At the r2SCAN+rVV10 level, a stack of α-In2Se3 (fourfold side down), α-In2Se3 (fourfold side down) and α-In2Se3 (fourfold side up) (bottom to top) in AbBcA CbBaC AcBbA stacking (stacking sequence read from the bottom up, capital letters denote anions) (remark: not checked against measurements; rough, as the gap is nearly or fully closed) shows a ⟨φ⟩_2 − ⟨φ⟩_1 (layer averages of the electrostatic potential at the atoms, numbered from the lowest layer) of -1145.6 mV, an interlayer electron transfer from layer 1 up to layer 2 of -4.63 ×10¹² cm⁻², a ⟨φ⟩_3 − ⟨φ⟩_2 (layer averages of the electrostatic potential at the atoms, numbered from the lowest layer) of 48.1 mV and an interlayer electron transfer from layer 2 up to layer 3 of -1.18 ×10¹² cm⁻².
According to r2SCAN+rVV10, a 5-layer stack of InSe in AbbA BccB CaaC AbbA BccB stacking (stacking sequence read from the bottom up, capital letters denote anions) (remark: not checked against measurements) has a ⟨φ⟩_2 − ⟨φ⟩_1 (layer averages of the electrostatic potential at the atoms, numbered from the lowest layer) of 13.6 mV, an interlayer electron transfer from layer 1 up to layer 2 of 0.19 ×10¹² cm⁻², a ⟨φ⟩_3 − ⟨φ⟩_2 (layer averages of the electrostatic potential at the atoms, numbered from the lowest layer) of 0.7 mV, an interlayer electron transfer from layer 2 up to layer 3 of 0.28 ×10¹² cm⁻², a ⟨φ⟩_4 − ⟨φ⟩_3 (layer averages of the electrostatic potential at the atoms, numbered from the lowest layer) of -1.5 mV and an interlayer electron transfer from layer 3 up to layer 4 of 0.30 ×10¹² cm⁻².
At the rev-vdW-DF2 with spin-orbit coupling level, a 5-layer stack of BN in Ab Ba Ac Cb Bc stacking (sites lettered from the bottom, anions in capitals) (remark: not checked against measurements) shows a ⟨φ⟩_2 − ⟨φ⟩_1 (layer averages of the electrostatic potential at the atoms, numbered from the lowest layer) of 30.7 mV, a ⟨φ⟩_3 − ⟨φ⟩_2 (layer averages of the electrostatic potential at the atoms, numbered from the lowest layer) of 139.7 mV, a ⟨φ⟩_4 − ⟨φ⟩_3 (layer averages of the electrostatic potential at the atoms, numbered from the lowest layer) of 138.0 mV and a ⟨φ⟩_5 − ⟨φ⟩_4 (layer averages of the electrostatic potential at the atoms, numbered from the lowest layer) of -24.3 mV.
According to DFT (LDA), a MoS2 multilayer with 3 layers ordered AbA, CaC, AbA from bottom to top (stacking sequence read from the bottom up, capital letters denote anions) (remark: not checked against measurements) has a ⟨φ⟩_2 − ⟨φ⟩_1 (layer averages of the electrostatic potential at the atoms, numbered from the lowest layer) of 94.8 mV and a ⟨φ⟩_3 − ⟨φ⟩_2 (layer averages of the electrostatic potential at the atoms, numbered from the lowest layer) of -94.8 mV.